freestanding (100)-oriented monoclinic HfO₂ (P21/c) thin film with a thickness of 6 cation layers, after adsorption of 4 H₂O per 27 Å² on each of the two surfaces
functional: r2SCAN+rVV10
remark: not checked against measurements
mean cation Bader charge in cation layer 1 (counted from the surface, mean of both faces): 2.66 e
mean cation Bader charge in cation layer 2 (counted from the surface, mean of both faces): 2.66 e
mean cation Bader charge in cation layer 3 (counted from the surface, mean of both faces): 2.65 e

a free-standing (011) film of 8 cation layers cut from monoclinic (P21/c) ZrO2, in-plane lattice relaxed, with areas as cut, bare
functional: r2SCAN+rVV10
remark: not checked against measurements
mean cation Bader charge in cation layer 1 (counted from the surface, mean of both faces): 2.60 e
mean cation Bader charge in cation layer 2 (counted from the surface, mean of both faces): 2.66 e
mean cation Bader charge in cation layer 3 (counted from the surface, mean of both faces): 2.67 e
mean cation Bader charge in cation layer 4 (counted from the surface, mean of both faces): 2.67 e